Formula, Symmetry, System, Functional, Remark, Result
wurtzite ZnO, P63mc, "Zn_i-N_O, most stable configuration of each charge state", r2SCAN, not checked against measurements, "relaxation volume (charge +1, Fermi level at the valence band top) 13.7 Å³; relaxation volume (charge +1, Fermi level at the conduction band bottom) 15.3 Å³; slope of the formation energy with tensile biaxial strain in the (001) plane (charge +1, Fermi level at the valence band top) -122 meV/%; slope of the formation energy with tensile strain under uniaxial stress along [100] (charge +1, Fermi level at the valence band top, minimum over orientations) -55 meV/%; slope of the formation energy with tensile strain under uniaxial stress along [100] (charge +1, Fermi level at the valence band top, maximum over orientations) -14 meV/%"
V_O near the a-ZrO2/a-Al2O3 interface, -, "z = 2.0 Å into a-ZrO2 (z = 0 at interface 1), bonding neighbors: 3 Zr", TASK, one site in one model; the glass itself may hold the carrier; not converged with the cell's size; the same calculation in HSE06 missed its lab check, transition level above valence band of amorphous ZrO2 (0/-1) 3.96 eV; transition level above valence band of amorphous ZrO2 (-1/-2) 4.57 eV
HfZrO4, Pc, "F on O's site next to La on Hf's site, polar orthorhombic phase, Hf and Zr in alternate (001) planes, charge +1, spin 1/2, on the O site with 1 Hf and 2 Zr at a mean 2.11 Å, about C1 symmetry, nucleus: O with 1 O at 2.07 Å, 2 Hf at 2.20 to 2.25 Å and 2 Zr at 2.21 to 2.35 Å, 2.07 Å from the atom with the most spin", HSE06, "a lower, rearranged state exists", principal ¹⁷O hyperfine value (smallest in size) -5.45 MHz; principal ¹⁷O hyperfine value (middle in size) -5.84 MHz; principal ¹⁷O hyperfine value (largest in size) -206 MHz; core-polarization part of the isotropic ¹⁷O hyperfine coupling 57.4 MHz
amorphous In-Zn oxide (In:Zn = 1:2), -, "O atom (bonded to 2 In and 2 Zn; 2.48 Å from the defect) at an O vacancy holding one H (charge -1; as H on metal; the missing O was bonded to 1 In and 3 Zn; nearest metals Zn at 1.9 Å, Zn at 2.1 Å, In at 2.3 Å, Zn at 2.4 Å and Zn at 2.8 Å)", HSE06 on r²SCAN geometries, "such values missed their lab check; a learned potential made the glass; it may ionize in a larger cell; metals trap two of the electrons, and in HSE06 such forms are almost never as stable as charge +1; the sign means little, as η is near 1", quadrupole coupling C_Q of ¹⁷O 2.00 MHz